compound; space group; case; theory; remark; result; experiment
rhombohedral Cr5Al2CN2; R-3m, rhombohedral; NM calculation; HSE06; doubtful: it includes the strain energy of another functional's geometry; ΔE vs. ferromagnetic start 894.1 meV per Cr atom; -
cubic Ir7Sn intermetallic; Fm-3m, cubic; -; OFR2; -; DOS within ~0.2 eV of EF 0.785 states/eV per atom; -
tetragonal Ti2Rh intermetallic; I4/mmm, tetragonal; uniaxial strain ε = +1.5% along [001]; SevenNet-l3i5 (machine-learned potential); -; atomic volume 15.5 Å3/atom; -
LaCrC2; Amm2; at 4 GPa; rSCAN; -; calculated bandgap 0.00 eV; -
rhombohedral La2Co2Ge (lanthanum cobalt germanide); R-3m, rhombohedral; -; PBEsol; without LO-TO splitting; top zone-centre optical mode 283 cm⁻¹; -
orthorhombic Y3In5 intermetallic; Cmmm, orthorhombic; -; MACE-MPA-0 (machine-learned potential); without LO-TO splitting; top zone-centre optical mode 149 cm⁻¹; -
monoclinic Mg2SiO4 (dimagnesium silicate); C2/m, monoclinic; -; PBEsol; -; formation energy -2.70 eV/atom; Mg2SiO4 (Pnma): formation enthalpy = -2174 kJ/mol (298 K)
Ca3PbH2; Cmcm; -; HISS; -; B0 36 GPa; -